Relaxed structures from a DFT study of interstitial Fe at the 90° Shockley partial in Ge (Fd-3m)

They can include metastable forms and reference structures, such as a clean host or a free molecule. Learned potentials proposed many of the starting structures, and made any amorphous part.

The defect in the dipole's cell (FeGe576, net moment 2 μB), relaxed in r2SCAN:
577
Lattice="19.6782 -19.7375 0.0104 21.9969 19.7375 -0.0297 0 0 16.0607" pbc="T T T"
Ge 20.509 -16.859 0.012
Ge 22.788 -16.016 0.013
Ge 15.719 -13.597 0.005
Ge 22.698 -13.558 0.011
Ge 18.04 -12.756 0.009
Ge 24.976 -12.687 0.01
Ge 11.002 -10.324 0.011
Ge 18.014 -10.288 0.01
Ge 24.953 -10.243 0.009
Ge 20.337 -9.461 0.01
Ge 20.368 -6.999 0.014
Ge 27.284 -6.977 0.005
Ge 8.616 -6.15 0.008
Ge 15.729 -6.173 0.005
Ge 22.692 -6.17 0.014
Ge 29.595 -6.173 0.023
Ge 36.366 -3.824 -0.008
Ge 15.832 -3.701 0.008
Ge 22.791 -3.711 0.019
Ge 3.841 -2.877 0.018
Ge 18.203 -2.89 0.01
Ge 25.116 -2.879 0.022
Ge 18.509 -0.435 0.017
Ge 25.306 -0.418 0.045
Ge 1.151 0.414 0.027
Ge 20.839 0.412 0.005
Ge 35.495 2.747 -0.01
Ge 7.673 2.92 -0.004
Ge 21.133 2.865 0.012
Ge 28.109 2.858 0.012
Ge 14.352 3.017 0.021
Ge 23.475 3.704 0.016
Ge 16.654 3.759 0.009
Ge 30.61 6.101 0.025
Ge 16.719 6.195 0.009
Ge 23.598 6.165 0.007
Ge 32.976 6.898 -0.013
Ge 19.024 7 0.003
Ge 25.937 6.982 0.011
Ge 19.051 9.446 0.001
Ge 25.978 9.449 0
Ge 12.161 9.467 -0.013
Ge 14.466 10.249 0.02
Ge 21.354 10.278 -0.006
Ge 28.312 10.261 0.008
Ge 21.325 12.733 -0.012
Ge 28.292 12.739 -0.007
Ge 16.743 13.486 -0.014
Ge 23.628 13.563 -0.013
Ge 23.537 16.023 -0.018
Ge 18.93 16.823 -0.02
Ge 29.666 -3.721 0.058
Ge 31.972 -2.927 0.129
Ge 3.512 -0.413 0.08
Ge 7.955 0.45 0.071
Ge 27.621 0.427 0.058
Ge 30.533 3.61 0.069
Ge 14.451 12.68 0.05
Ge 13.919 0.639 0.281
Ge 32.586 -0.557 0.521
Ge 11.601 0.649 1.31
Ge 34.828 -0.649 1.745
Ge 11.037 3.003 1.845
Ge 12.2 -6.094 1.943
Ge 12.236 -3.586 1.877
Ge 8.716 7.074 1.941
Ge 17.038 -16.868 2.007
Ge 19.334 -16.022 2.015
Ge 19.23 -13.565 2.014
Ge 26.125 -13.523 2.002
Ge 14.495 -12.816 2.012
Ge 21.534 -12.735 2.015
Ge 14.497 -10.317 2.009
Ge 21.502 -10.278 2.014
Ge 28.38 -10.242 1.987
Ge 9.837 -9.452 2.022
Ge 16.836 -9.477 2.02
Ge 30.693 -9.487 2.005
Ge 23.805 -9.439 2.017
Ge 30.694 -7.068 2.013
Ge 16.871 -6.997 2.026
Ge 23.835 -6.988 2.019
Ge 9.847 -6.939 2.01
Ge 19.216 -6.18 2.025
Ge 26.146 -6.167 2.012
Ge 5.044 -3.687 2.031
Ge 19.319 -3.713 2.033
Ge 26.236 -3.714 2.021
Ge 35.249 -3.035 2.006
Ge 21.664 -2.882 2.029
Ge 7.365 -2.828 2.043
Ge 14.678 -2.824 1.993
Ge 21.882 -0.422 2.046
Ge 28.79 -0.444 1.998
Ge 17.484 0.414 2.05
Ge 24.211 0.427 2.042
Ge 39.399 0.412 1.975
Ge 4.267 2.887 2.014
Ge 17.709 2.871 2.022
Ge 24.607 2.872 2.029
Ge 34.152 3.498 1.984
Ge 20.028 3.699 2.022
Ge 26.992 3.683 2.043
Ge 6.51 3.772 1.982
Ge 13.266 3.899 2.001
Ge 34.151 6.024 1.987
Ge 20.14 6.156 2.012
Ge 27.1 6.154 2.022
Ge 13.295 6.305 2.013
Ge 29.467 6.935 2.049
Ge 15.607 7.028 2.016
Ge 22.458 6.994 2.013
Ge 29.498 9.433 2.019
Ge 15.616 9.454 2.023
Ge 22.499 9.455 2.006
Ge 17.911 10.267 2.01
Ge 24.819 10.283 2.005
Ge 17.883 12.707 2.007
Ge 24.801 12.748 1.999
Ge 20.166 13.548 1.997
Ge 27.121 13.582 2.001
Ge 20.076 15.997 1.988
Ge 22.35 16.844 1.989
Ge 22.043 19.306 1.996
Ge 32.984 -6.276 2.086
Ge 32.975 -3.853 2.133
Ge 28.546 -2.904 2.051
Ge 15.171 -0.391 2.091
Ge 4.682 0.436 2.087
Ge 31.682 2.74 2.095
Ge 7.094 -0.355 2.197
Ge 31.133 0.309 2.308
Ge 11.739 -0.36 3.611
Ge 35.822 0.344 3.808
Ge 11.135 -2.771 3.912
Ge 38.221 -0.445 3.926
Ge 9.884 3.858 3.866
Ge 9.871 6.282 3.926
Ge 20.512 -16.854 4.025
Ge 22.79 -16.01 4.029
Ge 15.726 -13.594 4.015
Ge 22.69 -13.56 4.023
Ge 18.047 -12.757 4.021
Ge 24.977 -12.726 4.019
Ge 11.006 -10.317 4.025
Ge 18.022 -10.291 4.022
Ge 24.94 -10.282 4.02
Ge 20.343 -9.465 4.023
Ge 27.233 -9.461 4.003
Ge 13.334 -9.442 4.008
Ge 20.379 -7.003 4.025
Ge 27.239 -7.033 4.017
Ge 13.352 -6.936 3.987
Ge 29.549 -6.299 4.016
Ge 22.699 -6.168 4.026
Ge 8.688 -6.063 4.029
Ge 15.713 -6.141 4.032
Ge 29.581 -3.893 4.031
Ge 36.357 -3.79 4.036
Ge 15.786 -3.658 4.042
Ge 22.803 -3.711 4.027
Ge 8.678 -3.539 4.023
Ge 3.814 -2.885 4.028
Ge 18.177 -2.872 4.043
Ge 25.125 -2.88 4.025
Ge 3.489 -0.422 4.035
Ge 25.346 -0.424 4.017
Ge 1.164 0.424 4.008
Ge 27.67 0.381 3.987
Ge 35.489 2.808 3.964
Ge 14.284 2.907 3.987
Ge 21.139 2.869 4.035
Ge 7.621 3.018 4.017
Ge 16.597 3.703 4.023
Ge 23.482 3.71 4.034
Ge 37.809 3.675 3.978
Ge 16.695 6.154 4.02
Ge 23.605 6.175 4.022
Ge 32.994 6.909 4.005
Ge 19.004 6.975 4.017
Ge 25.946 6.998 4.022
Ge 12.158 7.075 4.018
Ge 19.041 9.424 4.012
Ge 12.156 9.494 4.024
Ge 25.996 9.473 4.013
Ge 14.471 10.241 4.035
Ge 21.342 10.267 4.013
Ge 28.336 10.303 4.015
Ge 21.317 12.723 4.005
Ge 28.341 12.796 4.004
Ge 16.735 13.509 4.02
Ge 23.617 13.554 4.003
Ge 23.52 16.01 3.995
Ge 18.921 16.839 3.989
Ge 18.464 -0.417 4.114
Ge 14.03 0.443 4.07
Ge 20.82 0.417 4.082
Ge 28.149 2.817 4.051
Ge 30.598 3.568 4.133
Ge 30.636 6.074 4.074
Ge 14.46 12.663 4.059
Ge 31.817 -3.009 4.153
Ge 8.058 0.63 4.3
Ge 31.252 -0.651 4.642
Ge 10.364 0.641 5.345
Ge 28.951 -0.631 5.783
Ge 34.945 -0.457 5.917
Ge 39.374 0.405 5.937
Ge 10.919 2.985 5.874
Ge 17.02 -16.872 6.024
Ge 19.322 -16.032 6.032
Ge 19.224 -13.572 6.033
Ge 26.122 -13.507 6.042
Ge 14.553 -12.752 6.024
Ge 21.528 -12.744 6.034
Ge 14.528 -10.273 6.014
Ge 21.495 -10.286 6.034
Ge 28.387 -10.253 6.006
Ge 9.838 -9.453 6.035
Ge 16.861 -9.455 6.028
Ge 23.798 -9.455 6.028
Ge 30.687 -9.455 6.04
Ge 16.894 -6.985 6.027
Ge 23.823 -7.007 6.034
Ge 30.688 -7.034 6.047
Ge 9.847 -6.947 6.033
Ge 19.236 -6.173 6.033
Ge 26.129 -6.197 6.026
Ge 12.194 -6.1 6.011
Ge 26.197 -3.759 6.034
Ge 5.027 -3.707 6.025
Ge 19.344 -3.711 6.035
Ge 12.223 -3.596 5.988
Ge 28.503 -3.01 6.017
Ge 21.692 -2.876 6.038
Ge 35.189 -2.93 6.01
Ge 7.329 -2.825 6.019
Ge 24.322 0.422 6.047
Ge 4.271 2.901 6.027
Ge 17.687 2.867 6.039
Ge 24.624 2.876 6.037
Ge 13.226 3.746 6.004
Ge 20.015 3.695 6.035
Ge 26.997 3.69 6.034
Ge 34.317 3.652 6.012
Ge 6.519 3.796 6.044
Ge 34.231 6.128 6.008
Ge 13.262 6.193 6.013
Ge 20.133 6.155 6.028
Ge 27.102 6.159 6.028
Ge 15.574 6.979 6.026
Ge 22.453 6.989 6.026
Ge 29.458 6.965 6.044
Ge 8.731 7.052 5.961
Ge 15.601 9.415 6.033
Ge 22.497 9.448 6.019
Ge 29.495 9.453 6.025
Ge 17.902 10.236 6.018
Ge 24.816 10.275 6.018
Ge 17.886 12.676 6.009
Ge 24.795 12.739 6.01
Ge 20.161 13.55 6.008
Ge 27.112 13.567 6.008
Ge 20.08 16.008 5.999
Ge 22.358 16.85 6.002
Ge 22.06 19.317 5.98
Ge 32.992 -6.274 6.07
Ge 32.97 -3.854 6.112
Ge 14.631 -2.822 6.075
Ge 6.815 -0.385 6.127
Ge 21.982 -0.424 6.056
Ge 4.515 0.434 6.064
Ge 17.294 0.424 6.118
Ge 31.99 2.792 6.113
Ge 14.875 -0.351 6.216
Ge 32.658 0.378 6.326
Ge 10.232 -0.391 7.622
Ge 10.857 -2.806 7.919
Ge 27.975 0.351 7.904
Ge 36.053 0.362 7.922
Ge 9.886 3.846 7.916
Ge 20.509 -16.857 8.042
Ge 22.788 -16.016 8.044
Ge 15.735 -13.576 8.039
Ge 22.696 -13.558 8.042
Ge 18.053 -12.744 8.044
Ge 24.974 -12.689 8.041
Ge 11.01 -10.307 8.044
Ge 18.024 -10.276 8.042
Ge 24.951 -10.246 8.039
Ge 13.347 -9.464 8.024
Ge 20.347 -9.453 8.043
Ge 27.252 -9.425 8.015
Ge 13.38 -6.975 8.003
Ge 20.381 -6.99 8.046
Ge 27.279 -6.984 8.033
Ge 15.734 -6.167 8.037
Ge 22.707 -6.161 8.044
Ge 8.618 -6.15 8.039
Ge 36.353 -3.808 7.985
Ge 8.536 -3.672 8.029
Ge 15.835 -3.696 8.04
Ge 22.816 -3.7 8.049
Ge 3.842 -2.875 8.047
Ge 18.208 -2.885 8.043
Ge 25.151 -2.87 8.042
Ge 25.535 -0.427 7.991
Ge 38.362 -0.444 7.975
Ge 20.85 0.413 8.037
Ge 28.207 2.822 7.997
Ge 35.526 2.802 8.023
Ge 7.671 2.92 8.027
Ge 21.137 2.866 8.04
Ge 30.621 3.595 8.046
Ge 23.48 3.703 8.037
Ge 37.828 3.693 8.019
Ge 16.648 3.763 8.042
Ge 30.647 6.094 8.029
Ge 16.715 6.198 8.04
Ge 23.599 6.165 8.033
Ge 9.862 6.269 7.971
Ge 33.001 6.925 8.014
Ge 12.159 7.047 8.016
Ge 19.02 7 8.034
Ge 25.938 6.982 8.03
Ge 19.051 9.445 8.03
Ge 12.157 9.471 8.025
Ge 25.979 9.45 8.027
Ge 14.47 10.233 8.039
Ge 21.351 10.281 8.024
Ge 28.311 10.268 8.03
Ge 21.325 12.736 8.016
Ge 28.292 12.744 8.021
Ge 16.738 13.495 8.002
Ge 23.628 13.567 8.017
Ge 23.538 16.025 8.012
Ge 18.92 16.827 8
Ge 29.587 -6.185 8.054
Ge 29.637 -3.741 8.057
Ge 3.516 -0.411 8.107
Ge 18.515 -0.432 8.051
Ge 1.156 0.417 8.053
Ge 7.955 0.45 8.102
Ge 14.347 3.018 8.053
Ge 14.458 12.656 8.054
Ge 31.956 -3.001 8.158
Ge 13.912 0.64 8.315
Ge 32.516 -0.642 8.574
Ge 11.597 0.65 9.343
Ge 34.797 -0.656 9.749
Ge 12.236 -3.585 9.909
Ge 11.035 3.004 9.877
Ge 17.05 -16.868 10.046
Ge 19.234 -13.562 10.05
Ge 26.125 -13.52 10.034
Ge 14.504 -12.809 10.047
Ge 21.537 -12.731 10.048
Ge 14.502 -10.311 10.041
Ge 21.507 -10.273 10.047
Ge 28.379 -10.238 10.021
Ge 30.687 -9.474 10.045
Ge 23.812 -9.432 10.049
Ge 9.847 -6.937 10.043
Ge 26.16 -6.155 10.045
Ge 12.2 -6.093 9.976
Ge 35.254 -3.043 10.009
Ge 14.678 -2.824 10.024
Ge 21.96 -0.423 10.04
Ge 28.884 -0.443 10.045
Ge 24.334 0.411 9.989
Ge 39.409 0.411 9.993
Ge 4.267 2.888 10.045
Ge 24.634 2.866 10.03
Ge 34.179 3.514 10.024
Ge 20.028 3.701 10.048
Ge 27.019 3.662 10.01
Ge 6.51 3.774 10.013
Ge 13.264 3.899 10.034
Ge 34.161 6.036 10.018
Ge 27.112 6.141 10.024
Ge 20.14 6.158 10.041
Ge 13.294 6.305 10.045
Ge 29.472 6.941 10.042
Ge 15.605 7.03 10.048
Ge 22.458 6.994 10.039
Ge 8.715 7.076 9.974
Ge 29.499 9.438 10.033
Ge 22.499 9.455 10.034
Ge 17.91 10.267 10.034
Ge 24.819 10.282 10.032
Ge 17.882 12.707 10.022
Ge 24.8 12.748 10.028
Ge 20.166 13.549 10.023
Ge 27.121 13.581 10.03
Ge 20.073 15.998 10.009
Ge 22.349 16.845 10.014
Ge 22.049 19.308 10.018
Ge 19.342 -16.02 10.052
Ge 9.839 -9.45 10.054
Ge 16.841 -9.472 10.052
Ge 16.877 -6.992 10.057
Ge 23.847 -6.98 10.052
Ge 30.689 -7.05 10.057
Ge 33.001 -6.334 10.093
Ge 19.223 -6.176 10.055
Ge 33.015 -3.933 10.131
Ge 5.043 -3.687 10.062
Ge 19.331 -3.708 10.062
Ge 26.258 -3.7 10.052
Ge 21.682 -2.878 10.054
Ge 28.578 -2.89 10.072
Ge 7.364 -2.828 10.073
Ge 15.169 -0.39 10.12
Ge 4.683 0.437 10.117
Ge 17.481 0.418 10.076
Ge 31.713 2.78 10.113
Ge 17.708 2.875 10.051
Ge 15.615 9.456 10.053
Ge 7.094 -0.355 10.227
Ge 31.207 0.359 10.328
Ge 11.738 -0.36 11.643
Ge 11.133 -2.771 11.943
Ge 38.236 -0.447 11.942
Ge 35.827 0.284 11.859
Ge 9.884 3.859 11.898
Ge 15.716 -13.615 12.049
Ge 13.331 -9.448 12.04
Ge 27.254 -9.425 12.037
Ge 13.351 -6.939 12.019
Ge 36.374 -3.804 12.039
Ge 25.357 -0.417 12.037
Ge 1.166 0.424 12.035
Ge 27.679 0.432 11.98
Ge 35.482 2.752 11.998
Ge 14.286 2.906 12.017
Ge 7.62 3.019 12.048
Ge 23.493 3.701 12.04
Ge 37.798 3.652 12.017
Ge 23.611 6.168 12.041
Ge 9.871 6.283 11.957
Ge 32.985 6.897 12.034
Ge 19.005 6.977 12.047
Ge 25.954 6.986 12.034
Ge 12.158 7.077 12.05
Ge 19.04 9.428 12.04
Ge 25.997 9.464 12.034
Ge 21.342 10.266 12.042
Ge 28.337 10.296 12.039
Ge 21.315 12.722 12.033
Ge 28.34 12.792 12.033
Ge 16.743 13.499 12.038
Ge 23.616 13.553 12.033
Ge 23.516 16.009 12.024
Ge 18.932 16.838 12.015
Ge 20.519 -16.851 12.058
Ge 22.797 -16.004 12.062
Ge 22.698 -13.55 12.056
Ge 18.038 -12.766 12.055
Ge 24.986 -12.71 12.051
Ge 11.004 -10.323 12.06
Ge 18.018 -10.298 12.054
Ge 24.957 -10.259 12.052
Ge 20.342 -9.466 12.055
Ge 20.38 -7.003 12.056
Ge 27.277 -6.982 12.054
Ge 22.702 -6.165 12.057
Ge 29.589 -6.197 12.066
Ge 8.686 -6.063 12.06
Ge 15.712 -6.143 12.061
Ge 29.664 -3.75 12.071
Ge 15.787 -3.659 12.071
Ge 22.811 -3.707 12.059
Ge 8.676 -3.54 12.054
Ge 31.978 -3.004 12.142
Ge 3.811 -2.887 12.058
Ge 18.18 -2.872 12.068
Ge 25.139 -2.876 12.056
Ge 3.489 -0.422 12.064
Ge 18.484 -0.417 12.124
Ge 14.029 0.443 12.099
Ge 20.851 0.413 12.074
Ge 21.148 2.867 12.052
Ge 28.122 2.867 12.064
Ge 30.542 3.628 12.113
Ge 16.598 3.706 12.054
Ge 30.615 6.114 12.078
Ge 16.695 6.159 12.053
Ge 12.156 9.496 12.055
Ge 14.474 10.239 12.07
Ge 14.466 12.659 12.094
Ge 32.284 -0.577 12.335
Ge 8.056 0.63 12.331
Ge 10.362 0.641 13.376
Ge 10.92 2.984 13.905
Ge 14.501 -10.315 14.044
Ge 28.389 -10.247 14.037
Ge 12.192 -6.103 14.041
Ge 12.222 -3.597 14.017
Ge 35.242 -3.004 14.047
Ge 7.325 -2.825 14.05
Ge 34.928 -0.581 13.955
Ge 39.38 0.394 13.965
Ge 34.213 3.486 14.031
Ge 13.229 3.744 14.033
Ge 34.165 6.03 14.04
Ge 13.265 6.19 14.041
Ge 8.732 7.056 13.991
Ge 22.499 9.444 14.047
Ge 17.902 10.238 14.05
Ge 24.819 10.267 14.045
Ge 17.884 12.678 14.041
Ge 24.794 12.733 14.038
Ge 20.162 13.547 14.039
Ge 27.112 13.561 14.039
Ge 20.078 16.002 14.03
Ge 22.356 16.848 14.033
Ge 22.064 19.316 14.01
Ge 17.02 -16.884 14.056
Ge 19.321 -16.036 14.064
Ge 19.223 -13.576 14.064
Ge 26.124 -13.504 14.072
Ge 14.506 -12.813 14.054
Ge 21.529 -12.743 14.065
Ge 21.496 -10.285 14.065
Ge 9.834 -9.458 14.066
Ge 16.84 -9.48 14.057
Ge 23.802 -9.449 14.059
Ge 30.686 -9.448 14.067
Ge 16.88 -7.003 14.056
Ge 23.825 -6.999 14.066
Ge 30.694 -7.023 14.079
Ge 9.845 -6.949 14.064
Ge 32.998 -6.278 14.112
Ge 19.224 -6.184 14.061
Ge 26.134 -6.182 14.063
Ge 5.024 -3.711 14.055
Ge 19.335 -3.72 14.062
Ge 26.207 -3.74 14.074
Ge 28.528 -2.984 14.086
Ge 21.682 -2.882 14.064
Ge 14.632 -2.823 14.103
Ge 28.476 -0.54 14.074
Ge 21.958 -0.427 14.07
Ge 4.511 0.433 14.095
Ge 17.308 0.422 14.135
Ge 24.283 0.427 14.061
Ge 31.713 2.755 14.133
Ge 4.273 2.901 14.058
Ge 17.694 2.867 14.065
Ge 24.601 2.879 14.064
Ge 20.024 3.693 14.058
Ge 26.965 3.703 14.065
Ge 6.521 3.797 14.075
Ge 20.137 6.154 14.055
Ge 27.092 6.169 14.057
Ge 15.574 6.984 14.062
Ge 22.46 6.982 14.051
Ge 29.449 6.966 14.076
Ge 15.6 9.423 14.074
Ge 29.489 9.452 14.056
Ge 32.997 -3.86 14.168
Ge 6.812 -0.386 14.158
Ge 14.885 -0.353 14.239
Ge 30.75 0.147 14.163
Fe 32.893 0.593 14.391
Ge 10.232 -0.392 15.652
Ge 10.857 -2.806 15.948
Ge 36.059 0.317 15.946
Ge 9.888 3.846 15.945
Ge 27.255 -9.42 16.045
Ge 13.375 -6.984 16.031
Ge 38.377 -0.452 16.008
Ge 37.799 3.673 16.037
Ge 9.864 6.269 15.999
Ge 12.162 7.044 16.041
Ge 13.337 -9.477 16.053
Ge 8.535 -3.672 16.059
